First-principles data

Within HSE06 on r2SCAN+rVV10 geometries, a free-standing (110) film of 8 cation layers cut from monoclinic (P21/c) ZrO2 (bare) (remark: not checked against measurements; the k-mesh can miss a band edge) is found to have a χ (bulk CBM, two-surface average) of 1.52 eV.
an unsupported 6-cation-layer (111) slab cleaved from ferroelectric o-HfO2 (Pca21) (polar axis: c, adsorbates: none) was studied in one-shot HSE06 on r2SCAN+rVV10 orbitals and geometries (remark: not checked against measurements; the k-mesh can miss a band edge), where its bulk-referenced electron affinity (positive polarization face) equals 0.57 eV and its electron affinity E_vac − EC (bulk EC, surface with negative bound polarization charge) equals 3.28 eV.
a free-standing (110) slab of nonpolar orthorhombic (Pbcn) Hf0.5Zr0.5O2 with 6 cation layers (indexing cell: 5.0 × 5.7 × 5.2 Å, cation order: alternating Hf/Zr planes, adsorbates: none) was studied in one-shot HSE06 on r2SCAN+rVV10 orbitals and geometries (remark: not checked against measurements; the k-mesh can miss a band edge), where its χ (bulk CBM, two-surface average) equals 1.25 eV.
a free-standing (11-20) film of 5 cation layers cut from hexagonal (P-3m1) La2O3 (indexed with a = 3.9 Å, b = 3.9 Å, c = 6.1 Å, no adsorbates) was studied in r2SCAN+rVV10 (remark: not checked against measurements; the k-mesh can miss a band edge), where its χ (bulk CBM, two-surface average) equals 0.17 eV.
an isolated MgO(210) slab of 19 cation planes built from the B1 (Fm-3m) phase (nothing adsorbed on either face) was studied in one-shot HSE06 on r2SCAN+rVV10 orbitals and geometries (remark: not checked against measurements; the k-mesh can miss a band edge), where its χ (bulk CBM, two-surface average) equals -0.18 eV.
Within one-shot HSE06 on r2SCAN+rVV10 orbitals and geometries, anatase TiO2 (110) (bulk I41/amd, free-standing slab, 13 cation layers) (nothing adsorbed on either face) (remark: not checked against measurements; one-shot gaps come out too wide in this compound; the k-mesh can miss a band edge) is found to have an electron affinity E_vac − EC (avg. of both sides) of 3.77 eV and a theoretical band-gap energy (counting any surface states) of 4.19 eV.